Calculations on a Pb dopant on a Si site (Pb_{Si}) in beta-silicon nitride (P6_3/m) (charge -2, atom: Pb with 4 N at 2.23 to 2.59 Å, part of the defect) with HSE06 ΔSCF on r²SCAN geometries (remark: such values missed their lab check, which had only other elements; the frozen core may make Pb's shifts too large) yield a Pb 4f core-level binding energy shift relative to substitutional Pb on the Si site in charge state 0 of -2.16 eV.